Calculated properties

When orthorhombic InHf$_2$O$_4$N [No. 63] is calculated with r2SCAN, the volume is 14 Å³ per atom.
We ran HSE06 on rhombohedral K$_3$Zn$_7$InSn$_6$Sb$_{10}$ [No. 161] and found that its calculated band gap is 0.4 eV.
We ran HSE06 on Ruddlesden–Popper Ba$_3$Zr$_2$O$_7$ and found that its calculated band gap is 4.7 eV.
When tetragonal strontium calcium bismuth fluoride (Sr$_6$CaBi$_2$F$_{10}$) [No. 139] is calculated with r2SCAN, the contrast of the reflectance between polarisations at 633 nm is 73 points, the mean ε2 of the transitions between bands from 800 to 2500 nm is 0.1, the mean absorption of a small sphere in water from 700 to 1350 nm is 43.1 μm² per μm³ and the mean absorption of a small sphere in water from 400 to 700 nm is 4.6 μm² per μm³.
When perovskite KCuF3 [I4/mcm] is calculated with r2SCAN, the density is 4.00 g/cm³, the energy above competing phases is -32 meV/atom and the cohesive energy is 3.87 eV/atom.
When monoclinic LiBe$_2$AlGe$_4$S$_8$Cl$_8$ [No. 9] is calculated with r2SCAN, the shear modulus is 7 GPa and the Young's modulus is 17 GPa.
We ran HSE06 on monoclinic KAgGaAlO$_4$ [No. 4] and found that its calculated least direct gap is 3.25 eV.
We ran HSE06 on monoclinic LiHgTiNbO$_6$ [No. 7] (remark: without LO-TO splitting) and found that its highest zone-center phonon frequency is 862 cm⁻¹.